Simulation summary

[r²SCAN] non-crystalline InGaZnO4 formed by cooling at 3 kelvin per picosecond, 96 O atoms, quenched structure 4, no defects (remark: not checked against measurements; a learned potential made the glass): mean O 1s core-level binding-energy shift in the initial-state approximation for the 10 sites coordinated by 2 Ga and 1 Zn, referenced to the mean of all O sites = -0.04 eV, mean O 1s core-level binding-energy shift in the initial-state approximation for the 6 sites coordinated by 1 Ga and 2 Zn, referenced to the mean of all O sites = -0.17 eV, mean O 1s core-level binding-energy shift in the initial-state approximation for the 3 sites coordinated by 1 Ga and 3 Zn, referenced to the mean of all O sites = 0.24 eV, mean O 1s core-level binding-energy shift in the initial-state approximation for the 8 sites coordinated by 2 In and 1 Ga, referenced to the mean of all O sites = -0.17 eV, mean O 1s core-level binding-energy shift in the initial-state approximation for the 4 sites coordinated by 2 In and 2 Ga, referenced to the mean of all O sites = 0.21 eV, initial-state O 1s core-level shift (CLS) averaged over the 14 sites bonded to 2 In, 1 Ga and 1 Zn and referenced to the mean binding energy of all O sites = 0.09 eV